Simulation summary

amorphous InGaZnO4, O atom (bonded to 1 In, 1 Ga and 1 Zn; 2.74 Å from the defect) at interstitial H (charge -1; as H on metal; nearest metals In at 1.8 Å, Zn at 2.0 Å, In at 2.2 Å, In at 2.7 Å and Zn at 2.8 Å) by DFT (r2SCAN) (remark: such values missed their lab check; a learned potential made the glass; usually not the lowest form at this charge) -> ¹⁷O quadrupolar coupling constant C_Q 4.89 MHz, ηQ 0.28